1. interstitial O at the asymmetric 52.2° grain boundary (3 -4 0)/(2 -11 10) (Σ75) in bcc W, site ranked 61 of 117 from the most stable by a learned potential, 0.66 solute atoms per nm²: r2SCAN (remark: not checked against measurements) segregation energy, E_seg = E(segregated) − E(most stable site in bulk W) -1.42 eV